DFT results

Q: What does PW91 give for Bi2SeSCl2 (Pmc21) (remark: doubtful: it includes the strain energy of another functional's geometry)?
A: The mixing enthalpy with respect to Pnma BiSCl and Pnma BiSeCl is 2.540 meV per atom.

Q: What does PBE+D3(BJ) give for monoclinic Bi$_{4}$SeS$_{3}$Cl$_{4}$ (Pm, monoclinic) (remark: doubtful: the cell and its end members may not have kept one structure)?
A: The mixing enthalpy with respect to Pnma BiSCl and Pnma BiSeCl is 3.731 meV per atom.